Calculated properties

When Pt₇Cu [Fm3̄m, no. 225] (single-crystalline, (110) top surface, in-plane current with I ⟂ [11̄0], specularity parameter p = 0 at all surfaces) is calculated with r2SCAN + a Boltzmann size-effect model (remark: not checked against measurements; its bulk resistivity comes from a calculation that missed its lab check), the square-wire resistivity at 295 K (5 nm wide) is 23.2 μΩ cm, the square-wire resistivity at 295 K (10 nm wide) is 16.6 μΩ cm and the square-wire resistivity at 295 K (20 nm wide) is 13.1 μΩ cm.